When a (100)-oriented surface of SiGe (Pmma) (7.9 Å film, hydrogen-capped) is calculated with HSE06@PBE, the computed smallest direct gap is 1.894 eV. When a (100)-oriented surface of ZnSb₂O₆ (P4₂/mnm) (9.4 Å film) is calculated with DFT (PBEsol), the electron affinity is 6.61 eV. When a (10-10)-oriented surface of TiZrN₂ (R-3m) (5.4 Å film) is calculated with PET-OMat-S (machine-learned potential), the surface energy is 2.43 J/m2. We ran PBE+D3(BJ) on a neutral selenium monovacancy (V_Se) (site 2 of 3) in WTaSSe₃ (P3m1) (24-atom cell, from the pure elements) and found that its formation energy is 3.52 eV. We ran PET-OMAD-S (machine-learned potential) on a neutral H interstitial in InN (I4/mmm) (under -0.75% of biaxial strain in the (001) plane, 32-atom cell, In-rich) and found that its formation energy is 0.48 eV. When CuAgCl₂ (P3m1) is calculated with PBE+D4, the computed band gap is 0.31 eV. When a neutral zinc monovacancy (V_Zn) (site 3 of 4) in Zn₄CdMgO₆ (P3m1) (36-atom cell) is calculated with PBE+D3(BJ), the computed widest gap near the Fermi level is 0.612 eV and the computed gap between filled and empty levels is 0.000 eV. When rock-salt InAs is calculated with WC, the computed band gap is 0.00 eV. As measured, InAs (sphalerite, F-43m) has a band gap of 0.36 eV (at Γ).